Calculations on YRuSiO<sub>6</sub> [P-31c, #163] with HSE06 yield a computed minimum vertical gap between the valence and conduction bands of 2.66 eV.
Calculations on KAg<sub>2</sub>F<sub>6</sub> [P4/m, #83] with r2SCAN yield a computed minimum vertical gap between the valence and conduction bands of 0.29 eV.
Calculations on BaAu<sub>2</sub>O<sub>2</sub> [I4<sub>1</sub>/amd, #141] with HSE06 yield a computed minimum vertical gap between the valence and conduction bands of 2.62 eV.
With HSE06, we obtain for RbBaLuSeO<sub>6</sub> [F-43m, #216] a computed minimum vertical gap between the valence and conduction bands of 3.47 eV.